{"formula": "GaN, doped with 10^15 cm⁻³ Mg, grown at 850 °C with anion share 1", "xc": "r2SCAN", "E_F at 300 K [eV]": 0.298, "acceptor energy level [eV]": 0.218}
{"formula": "ZnO doped to 10^20.4 cm⁻³ with lithium, grown at 1300 °C in 10^0 bar of hydrogen with the anion chemical potential a fraction 1 of the way from the anion-poor to the anion-rich limit, and subsequently annealed at 800 °C", "xc": "HSE (33% exact exchange) defect energies in mass-action equations", "remark": "hydrogen from H2 or its compound with the anion, whichever gives it the lower chemical potential", "E_F at 300 K [eV]": 0.525, "log10 of the number of compensating elementary charges per cm³": 19.61, "log10 of the solubility limit in cm⁻³": 20.74, "dopant chemical potential relative to saturation [eV]": -0.0613}